| Compound | System | Method | Remark | Shortest In–Mo interatomic distance involving the solute [Å] | Shortest In–Ta interatomic distance involving the solute [Å] | Atoms-in-molecules (AIM) charge of the In solute atom [e] | Voronoi polyhedral volume of the In solute atom [Å³] |
|---|---|---|---|---|---|---|---|
| In at the coincidence interface of Mo(110) with bcc Ta(110) | most stable site, one solute atom per 0.63 nm², matched at 9:8 surface cells, rotated by 19.5°, Ta strained by 1.1% and 1.1% | r2SCAN | an idealized interface, with no sites tried inside the Ta; an atom of the conductor has entered the other material | 2.78 | 2.91 | -0.13 | 16.7 |